r²SCAN+D3(BJ) gives a sheet of Ga2TeS (C2/m) (1 layer) a harmonic mean of the directional hole effective masses of 3.234 m0.

HSE06 gives the Ag4Ca5Pd(101) surface (P4/mmm, No. 123) (14.1 Å film) a calculated electronic band gap of 0.0 eV.

r2SCAN predicts that Br2Cl2Cs2I2Ta (Fmmm, No. 69) has a ΔE_f of -1.6 eV atom⁻¹.

MACE-MPA-0 (machine-learned potential) gives BaSrSi (Pnma) an incompressibility of 31 GPa.

PBEsol gives ZnInNO (Pca21) an average volume per atom of 14 Å³ per atom.

r2SCAN predicts that vanadium-site Cr (Cr_V) in scheelite O4ScV (1 in 4) (remark: doubtful) has a ΔE_sub of 2.6 eV.

r²SCAN+rVV10 predicts that BrCl3MoO (P1, No. 1) has an average volume per atom of 24 Å³ per atom.

TM gives a neutral Cr vacancy (V_Cr) (site 2 of 2) in AlCr2S6Sc (R3, No. 146) (30-atom cell) a calculated maximum gap around the Fermi energy of 0.644 eV and a calculated occupied-unoccupied gap of 0.000 eV.

GAM gives GeMgRh4Zn2 (P4/mmm, No. 123) a near-Fermi-level density of states (DOS, window half-width ≈ 0.4 eV) of 0.359 states/eV per atom.

PBEsol+SOC predicts that a (10-10) film of La6In2Sb (about 8 Å thick (on the ordered crystal's own axes), with Ga for the outermost In) has a work function Φ of 3.0 eV.

r²SCAN+D3(BJ) gives V substituting for Ag in alpha′-Ag3In (Pm-3m) (1 in 24) a near-Fermi-level density of states (DOS, window half-width ≈ 0.4 eV) of 0.353 states/eV per atom, a spin polarization near E_F of 10.19 %, a net μ_spin per cell of 3.009 Bohr magnetons and a largest on-site spin moment of 2.879 Bohr magnetons.

r2SCAN gives BaNiO8Se2 (R-3, No. 148) a calculated maximum gap around the Fermi energy of 3.184 eV and a calculated occupied-unoccupied gap of 3.184 eV.

optPBE-vdW gives a neutral Al-on-Cu antisite defect (Al_Cu) in AlCdCuS3 (Cm, No. 8) (36-atom cell, from the pure elements) (remark: doubtful: it includes the strain energy of another functional's geometry) an E_form of 2.0 eV.

LDA gives Sn5Ge3Si4 (P3m1) an incompressibility of 63 GPa.

PBEsol gives a (010) film of MnFe6Al5 (about 12 Å thick ({110} on the underlying cubic axes), with Sn for the outermost Al) a net magnetization of 0.5 μB per atom.

r2SCAN predicts that Mo2PtTi3 (P4/mmm, No. 123) has a unit-cell edge length a of 3.167 angstrom, a lattice parameter c of 9.355 angstrom, a crystallographic density D_x of 9.387 g/cc, a mean nearest-neighbour distance of 2.712 angstrom and a shortest interatomic distance of 2.694 angstrom.

r2SCAN gives the AuNbZr2(110) surface (P4/mmm, No. 123) (7.3 Å film) a near-Fermi-level density of states (DOS, window half-width ≈ 0.2 eV) of 1.244 states/eV per atom.

HSE06 gives a neutral Mg vacancy (V_Mg) (site 4 of 5) in AgInMg14 (P4/mmm, No. 123) (32-atom cell, from the pure elements) (remark: doubtful: it includes the strain energy of another functional's geometry) an E_form of 0.9 eV.

HSE06 predicts that Pb substituting for Al in Zr5AlSn3 (P63/mcm) (1 in 4) has a near-Fermi-level density of states (DOS, window half-width ≈ 0.4 eV) of 0.487 states/eV per atom.

r²SCAN+SOC gives Mg-site Cd (Cd_Mg) in Au2CaMg2 (I4/mmm, No. 139) (1 in 10) (remark: doubtful: it includes the strain energy of another functional's geometry) a ΔE_sub of 0.3 eV.

HSE06 predicts that Ni-site Rh (Rh_Ni) in Ni2O4Si spinel (1 in 16) (remark: doubtful) has a calculated maximum gap around the Fermi energy of 1.626 eV, a calculated occupied-unoccupied gap of 1.281 eV, a net μ_spin per cell of 29 Bohr magnetons and a largest on-site spin moment of 1.719 Bohr magnetons.

mTASK predicts that BaIn (Cmcm) has a near-Fermi-level density of states (DOS, window half-width ≈ 0.2 eV) of 0.183 states/eV per atom.

r2SCAN gives Mg3Sc4Hf (P4/mmm) a unit-cell edge length a of 3.261 angstrom, a lattice parameter c of 17.61 angstrom, a crystallographic density D_x of 3.824 g/cc, a mean nearest-neighbour distance of 3.169 angstrom and a shortest interatomic distance of 3.152 angstrom.

PET-OMAD-S (machine-learned potential) gives the L10 PtV(101) surface (6.6 Å film) a surface formation energy of 2.3 J m-2.